Computed values

With r2SCAN+U, we obtain for Fe₃Al₅O₁₂ (C2/m) a bulk modulus B of 196 GPa.

Calculations on Ag₂HgSiS₄ (Pmn2₁) with DFT (r2SCAN) yield a bulk modulus B of 60 GPa.

With r2SCAN+rVV10, we obtain for C₃₄H₂₆Co₂N₈O₁₀ (P1̄) a bulk modulus B of 23 GPa.

With DFT (r2SCAN), we obtain for Ti₄Mo₃ (C2/m) a bulk modulus B of 167 GPa.

With DFT (r2SCAN), we obtain for HoRuB₂ (Pnma) a bulk modulus B of 198 GPa.

With DFT (r2SCAN), we obtain for α-Pb₃V₂O₈ a bulk modulus B of 38 GPa.

With r2SCAN+rVV10, we obtain for V₂P₄S₁₃ (P1̄) a bulk modulus B of 18 GPa.

With DFT (r2SCAN), we obtain for Zr₃NiIrCuAl₃ (P6̄) a bulk modulus B of 149 GPa.

With r2SCAN+rVV10, we obtain for La8As3PS4 (R-3m) a bulk modulus B of 79 GPa.

Calculations on Ca₃GeSi₂O₉ (P1̄) with DFT (r2SCAN) yield a bulk modulus B of 96 GPa.

With DFT (r2SCAN), we obtain for Ba4Au3Ge20 (Pm-3n) a bulk modulus B of 66 GPa.

Calculations on BaPtSbO₆ (P312) with DFT (r2SCAN) yield a bulk modulus B of 97 GPa.